Calculated properties

TcV6Si (space group No. 200) by PBEsol with the coupling to phonons -> electronic specific heat coefficient γ 21.31 mJ/(mol K²)
TiScN2 (space group No. 166) by PBEsol with the coupling to phonons -> electronic specific heat coefficient γ 4.28 mJ/(mol K²)